First-principles data

With r2SCAN+rVV10, we obtain for monoclinic NbOBr$_{2}$ (niobium oxydibromide) (space group No. 5) a crystal density of 4.89 g/cm^3, an energy relative to the most stable decomposition products of -40 meV/atom and a cohesive energy of the solid of 4.92 eV per atom.

With DFT-r2SCAN, we obtain for orthorhombic Fe$_{2}$LuCP (space group No. 63) a crystal density of 8.92 g/cm^3, a cohesive energy of the solid of 5.53 eV per atom and an electronic DOS g(E$_{F}$) of 0.456 per eV per atom.